[rSCAN] SrSe (space group R3m): computed Eg^dir = 3.106 eV [measured: SrSe (NaCl type, Fm-3m): smallest direct gap = 4.47 eV (single crystal, 2 K, direct gap at X point)]
[HISS] CaCuIn2 (space group Cmcm, no. 63), at p = 1 GPa: computed band gap = 0.00 eV